Ba₄Bi₇Sb (P2/m)
functional: r2SCAN meta-GGA
D(E) averaged from about 0.4 eV below to about 0.4 eV above EF: 0.437 states/eV per atom
maximum zone-centre phonon frequency ω_max of the modelled cell: 116.7 cm^-1
Poisson's ratio from the Hill-averaged bulk and shear moduli: 0.406
longitudinal acoustic velocity (polycrystalline average): 2.451 km s⁻¹
transverse acoustic velocity vT in polycrystalline form: 0.977 km s⁻¹
θD from the mean sound velocity: 99.53 K

TaCr2 (Fd-3m)
functional: WC
D(E) averaged from about 0.4 eV below to about 0.4 eV above EF: 1.050 states/eV per atom

La2Pd6BSn (C2/m)
functional: r2SCAN meta-GGA
D(E) averaged from about 0.4 eV below to about 0.4 eV above EF: 0.462 states/eV per atom

Ag₅In₃ (P3m1), neutral V_Ag (site 2 of 5), 32-atom supercell
functional: N12
D(E) averaged from about 0.4 eV below to about 0.4 eV above EF: 0.339 states/eV per atom

L12 VRh₃, W_V, on 1 of 8 sublattice sites
functional: N12
D(E) averaged from about 0.4 eV below to about 0.4 eV above EF: 0.824 states/eV per atom

Hf₄Nb₂C₃N₃ (P2/m), neutral V_Nb (next to 4 C and 2 N), 24-atom supercell
functional: rev-vdW-DF2
D(E) averaged from about 0.4 eV below to about 0.4 eV above EF: 0.215 states/eV per atom

WPtCu (P4/nmm), neutral Cu-on-W antisite, 54-atom cell
functional: r2SCAN meta-GGA
D(E) averaged from about 0.4 eV below to about 0.4 eV above EF: 0.423 states/eV per atom

Ti₂RhCuAl₈ (P4/mmm), Si_Al (next to 5 Al, 2 Rh and 2 Ti), on 1 of 16 sublattice sites
functional: r2SCAN meta-GGA
D(E) averaged from about 0.4 eV below to about 0.4 eV above EF: 0.445 states/eV per atom

CoCu₇ (I4/mmm)
functional: DFT (PBEsol)
D(E) averaged from about 0.4 eV below to about 0.4 eV above EF: 0.686 states/eV per atom
largest single-site spin moment (m_max): 1.205 μ_B

HfTi₃Ru₂ (Amm2)
functional: r2SCAN meta-GGA
D(E) averaged from about 0.4 eV below to about 0.4 eV above EF: 0.950 states/eV per atom
excess enthalpy over a mechanical mixture of I4/mmm Hf₂Ru and I4/mmm Ti₂Ru: 20.43 meV/atom

SrPdZnGa (R3m), neutral Sr vacancy, 32-atom cell
functional: r2SCAN meta-GGA
D(E) averaged from about 0.4 eV below to about 0.4 eV above EF: 0.439 states/eV per atom

W₂Mo₅ (I4/mmm), neutral W_Mo (next to 8 Mo), 35-atom supercell
functional: r2SCAN meta-GGA
D(E) averaged from about 0.4 eV below to about 0.4 eV above EF: 0.537 states/eV per atom